Calculated properties

alpha-quartz SiO2 (P3221), C on Si's site next to a vacancy of O, net spin 0 μB at charge +2 and 1 μB at charge +1, in a metastable form at charge +2 by DFT (r2SCAN) (remark: one charge is never the lowest (negative U); this method missed its lab check) -> transition level ε(2+/+) measured from the VBM 2.16 eV, transition level ε(2+/+) measured down from the CBM 4.45 eV
bare InP(110), recoil ejection of P from the surface, kick 50° from the outward normal at a random open azimuth to the P atom, which has 3 P-In bonds to the surface and lies 0.01 Å below the highest atom, 1.47 nm² cell at 0 K, one trajectory after a recoil of 6.967 eV by r2SCAN molecular dynamics -> pull-back force on P at 12.78 fs -0.47 eV/Å, pull-back force on P at 24.53 fs 0.41 eV/Å, pull-back force on P at 37.75 fs 1.75 eV/Å, pull-back force on P at 50.39 fs 1.64 eV/Å, pull-back force on P at 67.21 fs 1.24 eV/Å, pull-back force on P at 92.42 fs 0.69 eV/Å
aqueous cleavage of the Ge-Ge bond of Ge(OGeH3)3-GeH3 (a cluster model of germanium under its native oxide) by HF, 3 extra explicit H2O, [etchant] = 1 M, associative pathway by ωB97M-V/SMD//B3LYP-D4 (remark: this method missed its lab check) -> reactant complex (RC) electronic energy relative to infinitely separated reactants -38.9 kJ mol⁻¹, electronic energy change from the isolated reactants to the first TS (germanium–fluorine bond formation and 2 hydrogen transfers) -8.9 kJ mol⁻¹, relative electronic energy of the first intermediate (adduct, separated reactants = 0) -20.0 kJ mol⁻¹, relative electronic energy of TS2 (Ge–Ge scission, separated reactants = 0) 96.1 kJ mol⁻¹, electronic energy of the post-cleavage intermediate Int2 (new ligand on the central atom) relative to the separated-reactant asymptote 83.0 kJ mol⁻¹, electronic energy of TS3 (2 H transfers) relative to the separated reactants 90.9 kJ mol⁻¹
diffusion of the pair of substitutional S and a vacancy on Ni sites along the (011) twin boundary in MnP-type NiSi by DFT (PBEsol) (remark: not checked against measurements) -> energy barrier to migration along [01$\bar{1}$] 2.29 eV
zinc blende ZnO doped with Sc on 12.5% of cation sites, charge-compensated by cation vacancies on 6.25% of cation sites, fully relaxed, single Zn$_{39}$Sc$_{6}$O$_{48}$ SQS by HSE06 on r2SCAN+rVV10 geometries (remark: not checked against measurements) -> valence band offset relative to the wurtzite phase (anion-aligned) 0.18 eV, conduction band minimum relative to that of the wurtzite phase, anion-aligned -0.11 eV
layered hexagonal GaN alloyed with Nd (25% of the cation sublattice), flat layers imposed, fully relaxed, single Ga$_{36}$Nd$_{12}$N$_{48}$ SQS by DFT (LDA) (remark: not checked against measurements) -> relative energy (wurtzite phase = 0) 350.7 meV per formula unit
hexagonal GaN, F–Mg complex (FN–MgGa), charge 0, spin 1/2, about C1 symmetry, nucleus: Mg with 1 F at 1.99 Å and 3 N at 2.01 to 2.02 Å, part of the defect, 3.32 Å from the atom with the most spin by hybrid DFT (HSE06) (remark: this charge is never the stable one) -> ²⁵Mg nuclear quadrupole coupling constant 15.7 MHz, quadrupolar asymmetry parameter η$_{Q}$ 0.18, Voronoi spin population of the atom 0.030 electrons, l = 0 projected spin population in the atom's PAW sphere 0.001 electrons, spin-up minus spin-down p occupation in the atom's PAW sphere 0.002 electrons
amorphous Ga-Zn oxide (Ga:Zn = 2:1), Zn atom (bonded to 4 O; 3.97 Å from the defect) at interstitial H (charge -1; as a hydroxyl; nearest metals Ga at 2.5 Å, Zn at 2.5 Å, Zn at 2.5 Å, Ga at 3.0 Å and Ga at 3.0 Å) by HSE06 on r2SCAN geometries (remark: such values missed their lab check; a learned potential made the glass; metals trap two of the electrons; includes a lasting rearrangement of the glass) -> ⁶⁷Zn quadrupole coupling C_Q (eQV_zz/h) -21.8 MHz
rutile SnO$_{2}$, Nb–vacancy complex (NbSn–VSn), charge -2, spin 1/2, about C1 symmetry, nucleus: Sn with 6 O at 2.02 to 2.07 Å, 2.06 Å from the atom with the most spin by r2SCAN on HSE06 geometries (remark: the isotropic part lacks core polarization) -> Fermi contact term of the ¹¹⁹Sn hyperfine interaction 262 MHz, ¹¹⁹Sn dipolar hyperfine coupling T (A∥ = a$_{iso}$ + 2T) 5.45 MHz
dimer-reconstructed Si$_{0.5}$Ge$_{0.5}$(100) bearing OH on Si and H on Ge in all dimers, in an alternating left-right pattern along the row, surface O atom (bonded to Si; accepting an H bond from N; 0.1 Å above the adsorbate-free surface's top heavy atom) beside reacted Sn(NMe2)4 (turned into C8H26N4Sn (with H2 from the slab, on Ge)), adsorption density 0.82 nm⁻² by HSE06 ΔSCF on r2SCAN+rVV10 geometries (remark: its lab check passed, but had no case like this; one random arrangement of the alloy; other products may be lower) -> O 1s BE (vs. E$_{vac}$ of the adsorbate-free surface, one-point calibration to experiment) 533.05 eV
SiMe3(NHSiMe3) adsorbed on bare GaAs(110), coverage 0.74 × 10¹⁴ cm⁻², molecular state by r2SCAN+rVV10 -> Bader net charge on the adsorbed molecule or its fragments 0.05 e, vacuum level shift upon adsorption -1.00 eV
SiH$_{3}$(NiPr$_{2}$) on bare TiN(111) (Ti termination), coverage 1.08 per nm², reacted: split into SiC6H14N (on Ti) and 3 × H (on Ti), 2 Si-H and 1 C-H bonds opened by vdW-DF2 (remark: the same calculation in r2SCAN+rVV10 missed its lab check; other products may be lower) -> reactive chemisorption energy, gas-phase reference (negative = exothermic) -4.44 eV
hexafluoroacetylacetone (enol) adsorbed on Ge(100)-(2×1), with one OH and one H on each dimer, and every OH on the same side of the row, coverage 0.78 per nm², reacted: C5H3O3F6 (with OH from the surface, on Ge) by r2SCAN+rVV10 (remark: not checked against measurements; other products may be lower) -> reactive chemisorption energy, gas-phase reference (negative = exothermic) -0.92 eV
gaseous CoCp(CO)(SMe2), name: carbonyl(cyclopentadienyl)(dimethyl sulfide)cobalt by binary-encounter-Bethe (BEB) theory on G0W0 levels//ωB97X-D3(BJ) (remark: not checked against measurements; a ground state's spin is unsure) -> k$_{ion}$ (Maxwellian electrons, k$_{BT}$ = 2 eV) 1.7e-15 m³/s, k$_{ion}$ (Maxwellian electrons, k$_{BT}$ = 3 eV) 9.2e-15 m³/s, k$_{ion}$ (Maxwellian electrons, k$_{BT}$ = 5 eV) 4.6e-14 m³/s, k$_{ion}$ (Maxwellian electrons, k$_{BT}$ = 10 eV) 2.1e-13 m³/s
hydrogen-terminated silicon (110) with one hydrogen atom on each outermost silicon atom, Si atom (in SiH3; bonded to 3 H, and to Si of the surface) of the adsorbed product of the step Si-H* + SiH3(NiPr2) → Si-SiH3* + HNiPr2, adsorption density 0.80 nm⁻² by r2SCAN+rVV10 (remark: the product may have lower forms) -> distance from Si to its nearest bonded H neighbour 1.48 Å, Si-H bond length (max) 1.49 Å, Si–Si bond length to the surface 2.35 Å, Δz above the uppermost heavy atom of the adsorbate-free surface 2.2 Å
AlN (P63mc), H on N's site at the threading edge (a-type) dislocation, Burgers vector 1/3⟨11-20⟩, line along [0001], glide plane (1-100), core structure: 4 ring, one defect per 10.0 Å of line by HSE06 on r2SCAN geometries (remark: the same calculation in r2SCAN missed its lab check in Si; the clean core has a lower form, which was corrected for; the core shifts or is rebuilt, so it depends on the defects' spacing) -> defect–dislocation interaction energy, attraction counted as positive, Fermi energy 0.5 eV above the valence band edge 3.28 eV, defect–dislocation interaction energy, attraction counted as positive, Fermi energy 3.72 eV above the valence band edge 4.75 eV